Relaxed structures from a DFT study of these cases:
- the reaction Co* + Cl* + H2(g) → CoH* + HCl(g) at the added Co atom (originally bonded to 4 Cl) on CoCl2(10-14) with one added CoCl2 unit
- the reaction CoH* + Cl* → CoHCl(g) at the added Co atom (originally bonded to 4 Cl) on CoCl2(10-14) with one added CoCl2 unit
- the reaction Co* + 2 Cl* → CoCl2(g) at the added Co atom (originally bonded to 4 Cl) on CoCl2(10-14) with one added CoCl2 unit
- the reaction Co* + 2 Cl* + H2(g) → CoHCl(g) + HCl(g) at the added Co atom (originally bonded to 4 Cl) on CoCl2(10-14) with one added CoCl2 unit
- the etch reaction CoCl2(s) + H2(g) → CoHCl(g) + HCl(g) of bulk CoCl2 (R-3m)
- the added Co atom (originally bonded to 4 Cl) carrying 1 H (the surface has 1 Cl fewer) on CoCl2(10-14) with one added CoCl2 unit

They can include metastable forms and reference structures, such as a clean host or a free molecule. Learned potentials proposed many of the starting structures, and made any amorphous part.

A slab (Cl49Co25H, net moment 73 μB), relaxed in r2SCAN+rVV10 with the first 18 atoms held:
75
Lattice="12.6963 0 0 4.9352 11.6979 0 0 0 30" pbc="T T F"
Cl 12.586 0.162 6.004
Cl 2.826 2.115 6
Cl 5.766 4.064 6.002
Cl 8.706 6.013 6.003
Cl 11.646 7.96 6.004
Cl 14.584 9.909 6.005
Cl 7.898 0.851 6.411
Cl 10.836 2.801 6.411
Cl 13.774 4.753 6.413
Cl 4.016 6.702 6.414
Cl 6.955 8.65 6.414
Cl 9.894 10.598 6.411
Co 10.335 0.365 6.519
Co 13.272 2.317 6.518
Co 3.514 4.268 6.518
Co 6.454 6.216 6.52
Co 9.395 8.165 6.52
Co 12.332 10.114 6.519
Cl 10.209 0.585 8.849
Co 7.805 1.009 8.823
Co 10.732 2.978 8.82
Co 13.673 4.919 8.831
Co 3.911 6.85 8.84
Cl 9.242 8.36 8.849
Co 6.844 8.796 8.829
Cl 12.188 10.321 8.846
Co 9.777 10.753 8.803
Cl 5.418 1.422 8.87
Cl 13.146 2.54 8.853
Cl 8.342 3.366 8.91
Cl 3.382 4.474 8.865
Cl 11.293 5.332 8.891
Cl 6.309 6.411 8.866
Cl 14.228 7.267 8.889
Cl 4.463 9.199 8.894
Cl 7.388 11.152 8.874
Cl 7.768 1.056 11.246
Cl 10.72 3.061 11.243
Cl 9.706 10.794 11.209
Co 5.368 1.478 11.276
Cl 2.962 1.914 11.349
Cl 13.616 5.032 11.291
Co 11.232 5.42 11.341
Cl 3.831 6.954 11.303
Co 14.151 7.381 11.337
Cl 11.755 7.821 11.335
Cl 6.777 8.889 11.284
Co 4.397 9.294 11.339
Cl 14.69 9.751 11.315
Co 7.336 11.234 11.321
Cl 4.939 11.676 11.307
Co 8.316 3.439 11.362
Cl 8.836 5.837 11.375
Cl 5.941 3.785 11.627
Co 12.532 0.195 13.642
Cl 5.239 1.229 13.644
Co 2.721 2.021 13.681
Cl 8.483 3.481 13.727
Co 8.749 5.939 13.737
Co 11.567 7.985 13.674
Co 14.583 9.993 13.654
Cl 11.193 5.569 13.774
Cl 13.982 7.628 13.786
Cl 4.283 9.464 13.766
Cl 7.185 11.359 13.778
Cl 13.183 2.352 14.132
Cl 12.27 10.319 14.106
Cl 10.291 0.433 14.163
Co 5.998 3.667 14.213
Cl 9.361 8.168 14.217
Cl 3.657 3.937 14.449
Cl 6.585 5.949 14.472
Co 6.886 0.537 15.182
H 7.815 0.16 16.247
Cl 6.579 2.468 16.185

A slab (Cl49Co25H, net moment 73 μB), relaxed in r2SCAN+rVV10 with the first 18 atoms held:
75
Lattice="12.6963 0 0 4.9352 11.6979 0 0 0 30" pbc="T T F"
Cl 12.586 0.162 6.004
Cl 2.826 2.115 6
Cl 5.766 4.064 6.002
Cl 8.706 6.013 6.003
Cl 11.646 7.96 6.004
Cl 14.584 9.909 6.005
Cl 7.898 0.851 6.411
Cl 10.836 2.801 6.411
Cl 13.774 4.753 6.413
Cl 4.016 6.702 6.414
Cl 6.955 8.65 6.414
Cl 9.894 10.598 6.411
Co 10.335 0.365 6.519
Co 13.272 2.317 6.518
Co 3.514 4.268 6.518
Co 6.454 6.216 6.52
Co 9.395 8.165 6.52
Co 12.332 10.114 6.519
Co 7.809 1.007 8.83
Co 10.731 2.978 8.824
Co 13.672 4.92 8.832
Co 3.909 6.849 8.837
Cl 9.246 8.356 8.848
Co 6.846 8.791 8.826
Cl 12.194 10.319 8.848
Co 9.781 10.75 8.799
Cl 10.211 0.584 8.852
Cl 5.423 1.422 8.864
Cl 13.142 2.54 8.854
Cl 8.345 3.364 8.921
Cl 3.38 4.474 8.864
Cl 11.292 5.332 8.899
Cl 6.308 6.408 8.865
Cl 14.224 7.272 8.897
Cl 4.461 9.197 8.898
Cl 7.389 11.146 8.866
Cl 9.709 10.789 11.2
Cl 7.763 1.059 11.258
Co 5.357 1.486 11.262
Cl 2.946 1.909 11.331
Cl 10.723 3.06 11.254
Cl 13.614 5.035 11.293
Cl 3.828 6.948 11.298
Co 14.151 7.385 11.34
Cl 6.786 8.879 11.276
Co 4.403 9.283 11.342
Co 7.34 11.228 11.31
Cl 4.944 11.66 11.315
Co 8.322 3.435 11.377
Co 11.233 5.423 11.351
Cl 8.841 5.84 11.375
Cl 11.753 7.831 11.363
Cl 14.691 9.762 11.363
Cl 5.947 3.785 11.647
Cl 5.182 1.211 13.614
Co 12.615 0.164 13.654
Co 2.764 2.022 13.676
Cl 8.49 3.527 13.749
Co 8.751 5.961 13.734
Co 11.591 7.982 13.705
Co 14.633 9.953 13.709
Cl 11.2 5.57 13.785
Cl 14.009 7.59 13.787
Cl 4.331 9.405 13.76
Cl 7.213 11.328 13.777
Cl 13.233 2.341 14.138
Cl 10.408 0.376 14.227
Co 6.018 3.674 14.217
Cl 9.374 8.182 14.215
Cl 3.684 3.953 14.449
Cl 6.585 5.962 14.482
Cl 12.372 10.194 14.515
H 8.03 1.039 14.561
Co 6.811 0.551 15.147
Cl 6.539 2.456 16.217

A slab (Cl49Co25H, net moment 73 μB), relaxed in r2SCAN+rVV10 with the first 18 atoms held:
75
Lattice="12.6963 0 0 4.9352 11.6979 0 0 0 30" pbc="T T F"
Cl 12.586 0.162 6.004
Cl 2.826 2.115 6
Cl 5.766 4.064 6.002
Cl 8.706 6.013 6.003
Cl 11.646 7.96 6.004
Cl 14.584 9.909 6.005
Cl 7.898 0.851 6.411
Cl 10.836 2.801 6.411
Cl 13.774 4.753 6.413
Cl 4.016 6.702 6.414
Cl 6.955 8.65 6.414
Cl 9.894 10.598 6.411
Co 10.335 0.365 6.519
Co 13.272 2.317 6.518
Co 3.514 4.268 6.518
Co 6.454 6.216 6.52
Co 9.395 8.165 6.52
Co 12.332 10.114 6.519
Co 7.791 1.014 8.816
Co 10.73 2.955 8.822
Co 13.667 4.917 8.828
Co 3.91 6.856 8.845
Co 6.85 8.812 8.821
Co 9.79 10.763 8.815
Cl 10.195 0.569 8.857
Cl 5.407 1.418 8.863
Cl 13.134 2.529 8.854
Cl 8.35 3.366 8.867
Cl 3.372 4.479 8.856
Cl 11.287 5.308 8.881
Cl 6.312 6.428 8.856
Cl 14.232 7.266 8.919
Cl 9.256 8.378 8.852
Cl 4.461 9.202 8.908
Cl 12.197 10.326 8.857
Cl 7.404 11.163 8.869
Cl 7.723 1.114 11.251
Co 5.346 1.521 11.309
Cl 2.946 1.954 11.295
Cl 10.659 3.04 11.265
Co 8.278 3.456 11.314
Cl 5.878 3.899 11.292
Cl 13.602 4.989 11.281
Co 11.215 5.384 11.327
Cl 8.807 5.832 11.305
Cl 3.856 6.931 11.308
Cl 11.738 7.767 11.305
Cl 6.825 8.901 11.259
Cl 9.73 10.866 11.251
Co 7.357 11.264 11.314
Cl 4.958 11.687 11.318
Co 14.153 7.334 11.377
Co 4.445 9.291 11.351
Cl 14.755 9.669 11.49
Co 2.789 2.142 13.635
Co 5.727 4.099 13.629
Co 11.609 8.035 13.629
Co 12.571 0.152 13.658
Cl 5.251 1.678 13.731
Cl 8.172 3.584 13.733
Cl 11.096 5.523 13.724
Co 8.694 6.018 13.65
Cl 7.303 11.426 13.726
Cl 13.932 7.413 13.835
Cl 4.551 9.45 13.78
Cl 12.134 10.333 13.773
Co 14.874 9.609 13.911
Cl 10.211 0.395 13.995
Cl 13.226 2.29 14.195
Cl 3.471 4.293 14.151
Cl 6.445 6.232 14.168
Cl 9.401 8.164 14.232
Co 13.549 10.937 15.378
H 12.576 10.442 16.347
Cl 15.004 9.691 16.353

A slab (Cl49Co25H, net moment 75 μB), relaxed in r2SCAN+rVV10 with the first 18 atoms held:
75
Lattice="12.6963 0 0 4.9352 11.6979 0 0 0 30" pbc="T T F"
Cl 12.586 0.162 6.004
Cl 2.826 2.115 6
Cl 5.766 4.064 6.002
Cl 8.706 6.013 6.003
Cl 11.646 7.96 6.004
Cl 14.584 9.909 6.005
Cl 7.898 0.851 6.411
Cl 10.836 2.801 6.411
Cl 13.774 4.753 6.413
Cl 4.016 6.702 6.414
Cl 6.955 8.65 6.414
Cl 9.894 10.598 6.411
Co 10.335 0.365 6.519
Co 13.272 2.317 6.518
Co 3.514 4.268 6.518
Co 6.454 6.216 6.52
Co 9.395 8.165 6.52
Co 12.332 10.114 6.519
Co 7.803 0.999 8.818
Co 10.738 2.945 8.818
Co 13.67 4.91 8.818
Co 3.904 6.875 8.834
Co 6.835 8.824 8.841
Co 9.788 10.76 8.82
Cl 10.208 0.559 8.86
Cl 5.421 1.407 8.86
Cl 13.14 2.515 8.855
Cl 8.358 3.35 8.857
Cl 3.377 4.485 8.851
Cl 11.288 5.297 8.857
Cl 6.304 6.446 8.857
Cl 14.225 7.268 8.89
Cl 9.239 8.383 8.855
Cl 4.452 9.238 8.941
Cl 12.198 10.318 8.854
Cl 7.395 11.166 8.903
Cl 7.745 1.1 11.256
Co 5.375 1.513 11.303
Cl 2.985 1.959 11.267
Cl 10.671 3.039 11.258
Co 8.292 3.452 11.298
Cl 5.902 3.897 11.27
Cl 13.598 4.978 11.254
Co 11.211 5.385 11.299
Cl 8.811 5.827 11.267
Cl 3.84 6.94 11.277
Co 14.14 7.323 11.342
Cl 11.732 7.753 11.255
Cl 6.78 8.917 11.301
Cl 9.752 10.855 11.26
Co 4.381 9.311 11.389
Co 7.384 11.265 11.353
Cl 14.682 9.682 11.478
Cl 4.984 11.678 11.52
Co 2.916 2.252 13.596
Co 5.812 4.13 13.612
Co 8.696 6.049 13.608
Co 11.564 7.981 13.583
Cl 5.307 1.706 13.719
Cl 8.205 3.603 13.717
Cl 11.077 5.533 13.716
Cl 13.928 7.368 13.762
Cl 4.295 9.157 13.835
Cl 7.409 11.515 13.761
Cl 10.285 0.437 13.939
Co 12.809 0.375 13.875
Co 14.48 9.725 13.917
Cl 12.206 10.152 13.999
Cl 13.367 2.574 14.066
Cl 3.579 4.388 14.132
Cl 9.338 8.209 14.122
Cl 6.471 6.271 14.153
Co 16.411 10.829 15.413
H 0.151 0.007 15.589
Cl 14.77 9.678 16.334

A slab (Cl49Co25H, net moment 75 μB), relaxed in r2SCAN+rVV10 with the first 18 atoms held:
75
Lattice="12.6963 0 0 4.9352 11.6979 0 0 0 30" pbc="T T F"
Cl 12.586 0.162 6.004
Cl 2.826 2.115 6
Cl 5.766 4.064 6.002
Cl 8.706 6.013 6.003
Cl 11.646 7.96 6.004
Cl 14.584 9.909 6.005
Cl 7.898 0.851 6.411
Cl 10.836 2.801 6.411
Cl 13.774 4.753 6.413
Cl 4.016 6.702 6.414
Cl 6.955 8.65 6.414
Cl 9.894 10.598 6.411
Co 10.335 0.365 6.519
Co 13.272 2.317 6.518
Co 3.514 4.268 6.518
Co 6.454 6.216 6.52
Co 9.395 8.165 6.52
Co 12.332 10.114 6.519
Co 7.79 1.013 8.82
Co 10.728 2.959 8.821
Co 13.667 4.914 8.824
Co 3.913 6.857 8.839
Co 6.847 8.812 8.825
Co 9.791 10.76 8.82
Cl 10.194 0.574 8.857
Cl 5.407 1.414 8.872
Cl 13.133 2.528 8.853
Cl 8.347 3.365 8.872
Cl 3.374 4.478 8.855
Cl 11.286 5.312 8.875
Cl 6.314 6.428 8.857
Cl 14.231 7.266 8.898
Cl 9.253 8.377 8.854
Cl 4.461 9.207 8.898
Cl 12.196 10.325 8.857
Cl 7.406 11.161 8.874
Cl 7.725 1.112 11.258
Co 5.347 1.511 11.321
Cl 2.946 1.944 11.304
Cl 10.663 3.053 11.262
Co 8.279 3.46 11.319
Cl 5.88 3.892 11.306
Cl 13.603 4.991 11.27
Co 11.218 5.395 11.321
Cl 8.816 5.839 11.305
Cl 3.857 6.942 11.294
Co 14.159 7.341 11.343
Cl 11.75 7.772 11.308
Cl 6.8 8.902 11.27
Co 4.419 9.304 11.342
Cl 9.729 10.856 11.262
Co 7.355 11.257 11.32
Cl 4.958 11.69 11.307
Cl 14.731 9.687 11.445
Co 12.591 0.193 13.647
Co 2.821 2.139 13.648
Co 8.682 6.028 13.649
Co 11.613 7.966 13.648
Cl 5.258 1.654 13.735
Cl 8.183 3.596 13.736
Co 5.752 4.084 13.652
Cl 11.105 5.529 13.735
Cl 7.275 11.412 13.735
Cl 13.989 7.411 13.776
Cl 4.42 9.488 13.776
Cl 10.236 0.489 13.874
Co 14.72 9.703 13.904
Cl 12.257 10.251 13.874
Cl 13.257 2.322 14.188
Cl 3.499 4.288 14.162
Cl 6.438 6.241 14.161
Cl 9.393 8.181 14.189
Co 13.442 11.63 15.49
Cl 14.634 9.833 16.247
H 7.781 1.023 16.3
